r²SCAN gives Rb₃AgCd₂F₉ (P-3m1, No. 164) a plasma frequency of 0.89 eV, a rms Fermi velocity of 1.74 ×10⁵ m/s, a resistivity times mean free path of 112 ×10⁻¹⁶ Ω m², a lowest plasma frequency of 0.44 eV, a highest plasma frequency of 1.05 eV and a resistivity times mean free path along best axis of 82.3 ×10⁻¹⁶ Ω m².

r²SCAN gives ScPd₈In₂ (C2/m, No. 12) a plasma frequency of 3.94 eV, a rms Fermi velocity of 4.84 ×10⁵ m/s, a resistivity times mean free path of 16.9 ×10⁻¹⁶ Ω m², a lowest plasma frequency of 3.68 eV, a highest plasma frequency of 4.19 eV and a resistivity times mean free path along best axis of 15.8 ×10⁻¹⁶ Ω m².

r²SCAN predicts that La3RhIn5 (P-62m) has a plasma frequency of 2.39 eV, a rms Fermi velocity of 3.60 ×10⁵ m/s, a resistivity times mean free path of 33.0 ×10⁻¹⁶ Ω m², a lowest plasma frequency of 1.78 eV, a highest plasma frequency of 2.65 eV and a resistivity times mean free path along best axis of 27.1 ×10⁻¹⁶ Ω m².

r²SCAN gives Mg₂PtIn (P6₃/mmc, No. 194) a plasma frequency of 5.55 eV, a rms Fermi velocity of 8.74 ×10⁵ m/s, a resistivity times mean free path of 14.9 ×10⁻¹⁶ Ω m², a lowest plasma frequency of 4.05 eV, a highest plasma frequency of 6.17 eV and a resistivity times mean free path along best axis of 12.7 ×10⁻¹⁶ Ω m².